DFT results

[DFT-r2SCAN] Zr2TiNi2Pd2As4 [Pm, no. 6]: average Bader charge of Zr = 1.68 e, average Bader charge of Ti = 1.42 e, average Bader charge of Ni = -0.14 e, average Bader charge of Pd = -0.44 e, average Bader charge of As = -0.90 e
[DFT-r2SCAN] LaY3Co8 [R3m, no. 160]: average Bader charge of La = 1.02 e, average Bader charge of Y = 1.47 e, average Bader charge of Co = -0.68 e
[DFT-r2SCAN] RbK3H4 [I4/mmm]: average Bader charge of Rb = 0.76 e, average Bader charge of K = 0.79 e, average Bader charge of H = -0.78 e
[DFT-r2SCAN] Rh6Zn5Ga [Cmmm, no. 65]: average Bader charge of Rh = -0.50 e, average Bader charge of Zn = 0.47 e, average Bader charge of Ga = 0.64 e
[DFT-r2SCAN] Ag5Ga3 [Immm, no. 71]: average Bader charge of Ag = -0.10 e, average Bader charge of Ga = 0.17 e
[DFT-r2SCAN] Ca3Ni3Ga [Cmcm]: average Bader charge of Ca = 1.27 e, average Bader charge of Ni = -1.10 e, average Bader charge of Ga = -0.51 e
[r2SCAN+rVV10] Ag3HgCl6 [P21/c, no. 14]: average Bader charge of Ag = 0.72 e, average Bader charge of Hg = 0.94 e, average Bader charge of Cl = -0.52 e
[r2SCAN+rVV10] Fr2LuAgBr6 [Fm-3m]: average Bader charge of Fr = 0.87 e, average Bader charge of Ag = 0.57 e, average Bader charge of Lu = 2.02 e, average Bader charge of Br = -0.72 e
[DFT-r2SCAN] RbMnZnH6 [P-6m2]: average Bader charge of Rb = 0.83 e, average Bader charge of Mn = 0.91 e, average Bader charge of Zn = 0.77 e, average Bader charge of H = -0.42 e
[r2SCAN+U] RbNpTiO5 [C2/c, no. 15]: average Bader charge of Rb = 0.86 e, average Bader charge of Np = 2.78 e, average Bader charge of Ti = 2.28 e, average Bader charge of O = -1.18 e
[r2SCAN+rVV10] Hg3RuO2F6 [P-3m1, no. 164]: average Bader charge of Hg = 1.18 e, average Bader charge of Ru = 2.21 e, average Bader charge of O = -0.90 e, average Bader charge of F = -0.66 e
[DFT-r2SCAN] CaHfF6 [Fm-3m]: average Bader charge of Ca = 1.73 e, average Bader charge of Hf = 2.94 e, average Bader charge of F = -0.78 e
[DFT-r2SCAN] Pd2InSn [Pmmn, no. 59]: average Bader charge of Pd = -0.65 e, average Bader charge of In = 0.62 e, average Bader charge of Sn = 0.67 e
[DFT-r2SCAN] CaCu5Al2 [Immm, no. 71]: average Bader charge of Ca = 1.38 e, average Bader charge of Cu = -0.77 e, average Bader charge of Al = 1.25 e
[DFT-r2SCAN] Sc3Pd4Ga [P4/mmm, no. 123]: average Bader charge of Sc = 1.61 e, average Bader charge of Pd = -1.26 e, average Bader charge of Ga = 0.20 e
[DFT-r2SCAN] Cs3Au2F [Cmcm, no. 63]: average Bader charge of Cs = 0.82 e, average Bader charge of Au = -0.78 e, average Bader charge of F = -0.88 e
[r2SCAN+rVV10] Cu2C3N3H5I2 [P-1, no. 2]: average Bader charge of Cu = 0.45 e, average Bader charge of C = 0.41 e, average Bader charge of N = -0.58 e, average Bader charge of H = 0.11 e, average Bader charge of I = -0.45 e
[DFT-r2SCAN] Sr7H12Br2 [P-6, no. 174]: average Bader charge of Sr = 1.51 e, average Bader charge of H = -0.74 e, average Bader charge of Br = -0.82 e
[r2SCAN+rVV10] In2BiTe [R-3m, no. 166]: average Bader charge of In = 0.53 e, average Bader charge of Bi = -0.38 e, average Bader charge of Te = -0.68 e
[DFT-r2SCAN] KNaO [P4/nmm]: average Bader charge of K = 0.77 e, average Bader charge of Na = 0.82 e, average Bader charge of O = -1.59 e
[DFT-r2SCAN] Sr6ZnIn5 [Cmmm, no. 65]: average Bader charge of Sr = 1.27 e, average Bader charge of Zn = -1.07 e, average Bader charge of In = -1.31 e
[r2SCAN+rVV10] Tl3RuCl7 [Cm, no. 8]: average Bader charge of Tl = 0.77 e, average Bader charge of Ru = 1.39 e, average Bader charge of Cl = -0.53 e
[r2SCAN+rVV10] CoTiTe2 [Cmce, no. 64]: average Bader charge of Co = -0.25 e, average Bader charge of Ti = 1.38 e, average Bader charge of Te = -0.57 e
[r2SCAN+rVV10] La4BBrCl4 [C2/m, no. 12]: average Bader charge of La = 1.55 e, average Bader charge of B = -2.18 e, average Bader charge of Br = -0.80 e, average Bader charge of Cl = -0.80 e
[DFT-r2SCAN] Sc2AuAl [P4/mmm]: average Bader charge of Sc = 1.49 e, average Bader charge of Au = -1.69 e, average Bader charge of Al = -1.29 e
[DFT-r2SCAN] DyPN2 [Pmmn]: average Bader charge of Dy = 2.09 e, average Bader charge of P = 1.89 e, average Bader charge of N = -1.99 e
[r2SCAN+U] monoclinic lithium iron orthosilicate [P21/c, no. 14]: average Bader charge of Li = 0.90 e, average Bader charge of Fe = 1.42 e, average Bader charge of Si = 3.30 e, average Bader charge of O = -1.63 e
[DFT-r2SCAN] Y4Cu3Au [Pmm2, no. 25]: average Bader charge of Y = 1.56 e, average Bader charge of Cu = -1.44 e, average Bader charge of Au = -1.94 e
[DFT-r2SCAN] HfTaAl2 [P4/mmm, no. 123]: average Bader charge of Hf = 0.91 e, average Bader charge of Ta = -0.54 e, average Bader charge of Al = -0.18 e
[r2SCAN+rVV10] KLuMgTe3 [Cmcm, no. 63]: average Bader charge of K = 0.82 e, average Bader charge of Lu = 1.82 e, average Bader charge of Mg = 1.60 e, average Bader charge of Te = -1.41 e
[r2SCAN+rVV10] In7GaBi2 [C2/c, no. 15]: average Bader charge of In = 0.14 e, average Bader charge of Ga = -0.32 e, average Bader charge of Bi = -0.33 e
[r2SCAN+U] ScCrO3 [P213]: average Bader charge of Sc = 2.08 e, average Bader charge of Cr = 1.86 e, average Bader charge of O = -1.31 e